DFT results

compound & system & theory & Cl height change z(12.9 fs) − z(0) [angstrom] & Cl height change z(23.67 fs) − z(0) [angstrom] & Cl height change z(39.07 fs) − z(0) [angstrom] & Cl height change z(65.47 fs) − z(0) [angstrom] & Cl height change z(98.47 fs) − z(0) [angstrom] & Cl height change z(212.87 fs) − z(0) [angstrom] \\
\hline
H-passivated Si(111) (initially one H per top-layer Si) with HCl added at a coverage of 2.6 nm⁻² & recoil ejection of Cl from the surface, kick along the outward normal to the Cl atom, which has 1 Cl-Si bond to the surface and is outermost, 1.15 nm² cell at 0 K, one trajectory after a recoil of 3.997 eV & r²SCAN molecular dynamics & 0.59 & 1.02 & 1.52 & 2.02 & 2.50 & 3.01 \\